Calculated properties

Formula  Space group  System  Functional  Result
CoAuIn4  R-3m  (10-10) biaxial strain, ε = +1.2%  DFT (PBE)  electronic density of states near the Fermi level (within about 0.2 eV) 0.613 states/eV per atom; total energy per atom referenced to zero strain 2.064 meV/atom; mean in-plane stress σ_∥ (positive = tensile) 1.242 GPa
hafnium germanate  I-4m2  -  DFT (PBE)  mass per unit volume 6.943 g cm⁻³; average nearest-neighbor distance 1.943 angstrom; lattice parameter a 3.845 angstrom; c-axis lattice parameter 10.20 angstrom; avg. NN distance at the Ge site (6 neighbors) 1.942 angstrom
Fe6GaSn  P-6m2  treated as non-magnetic  DFT (PBE)  lattice parameter a 5.220 angstrom; c-axis lattice parameter 4.095 angstrom; mass per unit volume 8.994 g cm⁻³; average nearest-neighbor distance 2.471 angstrom
InGaS2  P-6m2  (0001) biaxial strain, ε = +2%  PBE+D3  direction-averaged hole mass m_h (harmonic mean) 0.257 mₑ